DFT results

formula  system  theory  remark  O K-edge absorption threshold (taken at a cross-section of 0.25 Mb) [eV]  intensity-weighted mean energy of the O K-edge absorption (528–548 eV) [eV]  O K-edge NEXAFS peak position (1st of 3) [eV]  energy of the 2nd of 3 maxima in the oxygen K-edge X-ray absorption spectrum [eV]  O K-edge XANES peak position (peak 3 of 3) [eV]
amorphous InGaZnO4 of low density (5.53 g/cm³)  O atom (neighbours Zn at 1.86 Å (which has 3 O), In at 2.03 Å (4 O), In at 2.19 Å (6 O); 2.82 Å from the defect) at an O vacancy (charge +2; the missing O was bonded to 2 In and 1 Ga; nearest metals In at 2.4 Å, In at 2.5 Å, Ga at 2.9 Å, Ga at 3.0 Å and Zn at 3.1 Å), 1 eV broadening, energy scale calibrated to ZnO's measured peak  r2SCAN with half a core hole  such values missed their lab check; a learned potential made the glass  530.53  538.36  534.9  537.0  543.8